First-principles data

With r2SCAN+rVV10, we obtain for the band of the Mo-Cl stretch of Cl bonded to Mo (mixed with the skeletal bend at Mo bonded to Cl, two O and Si; one mode per cell) at the reacting site after the step Si-H* + MoO2Cl2 → Si-MoO2Cl* + HCl on H-terminated Si₀.₅Ge₀.₅(100)-(2×1) (one H per dimer atom) (1.2 nm² cell) (remark: one random arrangement of the alloy; the product may have lower forms) an average length of the stretching bonds of 2.269 Å, a Cartesian force constant of the bonded pair projected onto the bond axis of 15.2 eV/Å² and a relative contribution of the named vibration to the band of 73 %. Calculations on the band of the symmetric B-H stretch of BH2 bonded to two Si (one mode per cell) at the reacting site after the step B2H6(g) → BH3* + BH3(g) (at the two atoms of one dimer (bare Si and bare Si)) on Si(001)-2×1 with adsorbed H on all spectator sites (2.4 nm² cell) with DFT-PBEsol (remark: the product may have lower forms) yield an average length of the stretching bonds of 1.210 Å. With r2SCAN+rVV10, we obtain for the band of the Al-O stretch of OH bonded to two Al (mixed with the motion of the slab's own bonds; 3 modes per cell) at the reacting site after the step O-H* + HfI4 → O-HfI3* + HI on surface-hydroxylated α-Al₂O₃(0001) with bridge-bonded OH at an areal density of 15.3 nm⁻² (1.4 nm² cell) (remark: the product may have lower forms) an average length of the stretching bonds of 1.806 Å and a Cartesian force constant of the bonded pair projected onto the bond axis of 11.6 eV/Å². With rev-vdW-DF2, we obtain for the band of the antisymmetric N-H stretch of NH2 bonded to Si (one mode per cell) at the reacting site before the step N-MoF5* + N2H4 → N-MoF4(NHNH2)* + HF (earlier: MoF6 binds at N-H and loses F as HF; one surface proton had also moved) on β-Si3N4(0001) with 6.0 NH2 and 6.0 NH per nm² (1.5 nm² cell) an average length of the stretching bonds of 1.021 Å. Calculations on the band of the Si-I stretch of I bonded to Si (mixed with the skeletal bend at SiH2 bonded to I and O; one mode per cell) at the reacting site before the step O-SiH2I* + H2O → O-SiH2(OH)* + HI (earlier: SiH2I2 binds at O-H and loses I as HI) on Q³ α-cristobalite SiO₂(101) surface (4.9 SiOH nm⁻²) (1.6 nm² cell) with rev-vdW-DF2 yield an average length of the stretching bonds of 2.487 Å. With r2SCAN+rVV10, we obtain for the band of the Mo-O stretch of O bonded to Mo (one mode per cell) at the reacting site after the step O-H* + MoO2Cl2 → O-MoO2Cl* + HCl on hydroxylated wurtzite ZnO(0001) slab carrying 5.6 bridging OH groups per square nanometer (1.1 nm² cell) (remark: the slab has an unscreened polarization field; the product may have lower forms) an average length of the stretching bonds of 1.690 Å and a Cartesian force constant of the bonded pair projected onto the bond axis of 49.4 eV/Å². Calculations on the band of the O-H stretch of OH bonded to Si (the lower in wavenumber of 2 such; one mode per cell) on a-Si₂N₂O surface model with a mixed termination of NH₂ at 1.7/nm², OH at 3.4/nm² and NH at 3.4/nm² (1.2 nm² cell) with r2SCAN+rVV10 (remark: one small patch, and a learned potential made the glass) yield an average length of the stretching bonds of 0.965 Å and a Cartesian force constant of the bonded pair projected onto the bond axis of 48.2 eV/Å². With r2SCAN+rVV10, we obtain for the band of the antisymmetric C-H stretch of CH3 bonded to N (the lower in wavenumber of 2 such; one mode per cell) at the reacting site after the step N-H* + Hf(NEtMe)4 → N-Hf(NEtMe)3* + HNEtMe on AlN(10-10), with one NH2 on each top Al and one H on each top N (0.9 nm² cell) (remark: the product may have lower forms) an average length of the stretching bonds of 1.103 Å. With DFT-PBEsol, we obtain for the band of the Hf-O stretch of OH bonded to Hf (3 modes per cell) on hydroxylated m-HfO₂(1̄11) (per nm²: 2.3 terminal OH, 2.3 μ-OH, 2.3 H₂O) (1.3 nm² cell) an average length of the stretching bonds of 2.103 Å. With rev-vdW-DF2, we obtain for the band of the symmetric Ru-O stretch of O bonded to C and three Ru (mixed with the skeletal bend at Ru bonded to O and 9 Ru; motion of the slab's own bonds; one mode per cell) at the reacting site before the step OMe* + H* → MeOH (earlier: MeOH dissociates at a bond to H) on bare Ru(0001) (1.0 nm² cell) an average length of the stretching bonds of 2.147 Å. With rev-vdW-DF2, we obtain for the band of the Si-H stretch of SiH3 bonded to C (the higher in wavenumber of 2 such; one mode per cell) at the reacting site after the step SiH4(g) → SiH3* + H* (at two bonded surface atoms (bare Si and bare C)) on otherwise H-saturated 4H-SiC(112̄0) surface (1.1 nm² cell) (remark: the product may have lower forms) an average length of the stretching bonds of 1.483 Å. Calculations on the band of the Ge-N stretch of N bonded to two C and Ge (mixed with the skeletal bend at N bonded to two C and Ge; one mode per cell) at the reacting site after the step Ge-H* + SiMe3(NMe2) → Ge-NMe2* + SiHMe3 on Ge(100)-(2×1):H with one H bonded to each Ge of every dimer (1.3 nm² cell) with DFT-PBEsol (remark: the product may have lower forms) yield an average length of the stretching bonds of 1.858 Å.